First-principles data

Q: What does LDA give for In$_3$Au$_3$N$_2$Sb$_2$ [P4mm] (at 2 GPa)?
A: The density of states within about 0.2 eV of the Fermi level is 0.417 states/eV per atom.

Q: What does r2SCAN give for CaI$_2$ [Pnnm]?
A: The lowest optical phonon at the zone centre (negative if imaginary) is 30.89 cm⁻¹, the mean electronic relative permittivity is 3.553 and the long-wavelength refractive index (mean over directions) is 1.885.
In experiments on CaI2 (P-3m1), the refractive index is 1.8 (at 410 nm).

Q: What does PET-MAD-S 1.6 (machine-learned potential) give for Zr$_2$Ba$_2$N$_3$F$_3$ [P4mm]?
A: The lowest optical phonon at the zone centre (negative if imaginary) is 61.16 cm⁻¹.

Q: What does PBE+D3(BJ) give for a 2D form of Sb$_2$Te$_3$ (+4% uniaxial strain in its plane, at right angles to a shortest lattice vector)?
A: The calculated band gap is 0.77 eV.

Q: What does MACE-MPA-0 (machine-learned potential) give for HfSiO4 [P63mc]?
A: The formation energy is -3.19 eV/atom.
Experiment gives HfSiO4 (hafnon (zircon structure), I41/amd) a formation enthalpy of -2050.6 kJ/mol (298 K, drop solution calorimetry).

Task: estimate the HSEsol result for zinc-blende SiGe.
Answer: calculated smallest direct gap 2.456 eV

Q: What does PBE+D3(BJ) give for SiS2-type BeI$_2$?
A: The longest distance from I to its first shell of neighbours is 2.418 Å.

Q: What does HSE06@PBE give for W2SSe3 [P3m1] (-1.5% uniaxial strain along [1-100], other dimensions held)?
A: The calculated band gap is 1.22 eV.

Q: What does SCAN give for SiGa [I$\bar{4}$m2]?
A: The volume is 16.7 Å³/atom.

Q: What does r2SCAN give for H$_2$HfTeO$_6$ [R$\bar{3}$]?
A: The volume is 9.0 Å³/atom.

Q: What does r2SCAN give for Fe6CoNi [Amm2]?
A: The density of states within about 0.2 eV of the Fermi level is 0.599 states/eV per atom, the spin polarisation near the Fermi level is -58.93 % and the largest spin moment on one atom is 2.777 μB.

Q: What does PBEsol give for Be$_2$Mg$_2$TeSe$_3$ [R3m]?
A: The lowest optical phonon at the zone centre (negative if imaginary) is 33.68 cm⁻¹.

Task: estimate the PBEsol result for Sn$_2$GeSi$_3$N$_8$ [Pm] (+0.75% biaxial strain in the (001) plane) (remark: doubtful).
Answer: hole mass (harmonic mean over directions) 1.656 m_e

Task: estimate the PBE+D4 result for Ag$_7$LiO$_4$ [C2/m] (remark: doubtful: it includes the strain energy of another functional's geometry).
Answer: formation energy -0.26 eV/atom

Q: What does PBE give for InSc$_2$YN$_4$ [I4/mmm] (-2.4% uniaxial strain along [110]) (remark: doubtful)?
A: The hole mass (harmonic mean over directions) is 0.430 m_e.

Task: estimate the PBEsol result for CuAgBr2 [R3m].
Answer: calculated band gap 0.33 eV